First-principles data

Formula	Space group	System	Functional	Remark	Mean electron effective mass [m_e]
monoclinic Zn2CaRb2Se4	C2/m	-	HISS	-	0.24
monoclinic Cd2BeMgTe4	Cm	-	OFR2	-	0.13
K4H3F	I4/mmm	-	PBEsol	-	0.79
MgV2O5	Cmcm	-	HSE06	-	2.30
SnGeS3	P21/c	sheet, 1 layer	HSE06	-	0.46
trigonal Ag2SrS2	P-3m1	-	PBEsol	-	0.14
Ca3Y3P3TeS2	Cm	-	GLLB-SC	doubtful	0.35
rhombohedral PbSnSr8O12	R-3	-	r2SCAN	-	0.48
monoclinic Mg5SrTe5Se	Cm	-	PBEsol	-	0.30
orthorhombic SnMgKCsS4	I222	-	HSE06	-	0.37
monoclinic VRbCl6	C2/m	-	r2SCAN	doubtful	2.31
orthorhombic In2ScN3	Immm	-	PBEsol	-	0.13
CdGeTeO6	P312	-	HISS	-	0.32
rhombohedral ZnCN2	R-3m	-	mBJ	-	0.76
monoclinic VGaO4	P2/c	-	r2SCAN	-	1.72
monoclinic InAl3Mg2Te8	Pm	-	MGGAC	-	0.28
hexagonal BiTeCl	P63mc	2D sheet, 1L	LDA	-	0.14
HfSn2GeO8	Cmmm	-	r2SCAN	-	0.29
monoclinic RbK5Br6	Cm	-	r2SCAN	-	0.39
orthorhombic RuFe5Ti3Si3	Imm2	-	PBEsol	doubtful: the gap is so narrow that the bands may be inverted	1.56
monoclinic Ga8Se3S5	Cm	-	rev-vdW-DF2	-	0.16
cubic VAu3Se4	P-43m	-	AM05+U	-	0.62
monoclinic AsS2	C2	2D sheet, 1L	rVV10	-	0.75
monoclinic Sn5BaTe6	C2/m	-	r2SCAN	doubtful	0.14
hexagonal NiO2	P63mc	2D sheet, 1L	HSE06+D3	-	0.84
monoclinic Sc3LuC3	Cc	-	HSE06	-	0.25
K2AuIBr4	C2/m	-	r2SCAN	doubtful	0.16
orthorhombic Sn5Zn2MgO8	Pmm2	-	r²SCAN+rVV10	-	0.67
BaAu2SnSe2S2	C2	-	r2SCAN	-	0.40
Rb2InBiBr5Cl	P1	-	r2SCAN	-	0.43
InSe	-	sheet	vdW-DF-C09	-	0.18
trigonal Mg5CaAs4	P-3m1	-	SG4	-	0.34